## a-InGaZnO (In:Ga:Zn = 4:1:1), In atom (bonded to 5 O at 2.08 to 2.28 Å), defect-free, quenched sample 1
DFT (r2SCAN) results
remark: such values missed their lab check, which had only other elements; a learned potential made the glass
quadrupole coupling constant C_Q of ¹¹⁵In: -153 MHz
asymmetry ηQ of the quadrupole coupling tensor: 0.58

## amorphous Si3N4, surface groups: 4.3 NH2/nm² + 4.3 NH/nm², tricarbonyl(trimethylenemethane)ruthenium adsorbed, 1.16 nm² cell
transition-state theory on r2SCAN+rVV10 results
remark: not checked against measurements; one patch of a glass that a learned potential made; the slab has a lower form
kB T² d ln k_des/dT for molecular desorption at 250 °C: 0.57 eV
log10(ν_des / s⁻¹) for desorption of the intact molecule at 250 °C: 17.0
150 °C rate constant for desorption as the intact molecule, as log10(k/s⁻¹): 10.3
250 °C rate constant for desorption as the intact molecule, as log10(k/s⁻¹): 11.6
350 °C rate constant for desorption as the intact molecule, as log10(k/s⁻¹): 12.4
450 °C rate constant for desorption as the intact molecule, as log10(k/s⁻¹): 13.0

## loss of SiCl3 from Al(SiCl3)Cl2 to give AlCl2 in the gas phase
PBE0-D3(BJ)//ωB97X-D3(BJ) results
remark: not checked against measurements
dissociation energy at 0 K: 2.88 eV

## Ba3Al5 (P63/mmc), r2SCAN structure
HSE06 + Boltzmann transport with a constant mean free path results
remark: not checked against measurements
transverse ordinary magnetoresistance Δρ/ρ0 (three-axis mean, B × mean free path = 100 T·nm): 3.1 %
transverse ordinary magnetoresistance Δρ/ρ0 (three-axis mean, B × mean free path = 1000 T·nm): 49 %
ordinary (orbital) longitudinal magnetoresistance averaged over three axes at a field–mean-free-path product of 100 T nm: 1.6 %
ordinary (orbital) longitudinal magnetoresistance averaged over three axes at a field–mean-free-path product of 1000 T nm: 20 %